First-principles data

Q: What does r²SCAN give for SrCaPd4Al2 [Pmm2] (1 + 1 superlattice)?
A: The average bond length from Ca to its 14 closest atoms is 3.382 Å.